Computed values

CuAu-ordered AlGaAs2 [P-4m2], +1.5% biaxial strain in the (110) plane by DFT (PBE) → lowest zone-centre optic mode frequency (negative when imaginary) 87.48 cm⁻¹
MnTe2Zn [Cm], +1.5% biaxial strain in the (010) plane by DFT-LDA → total magnetic moment per atom 0.00 Bohr magnetons per atom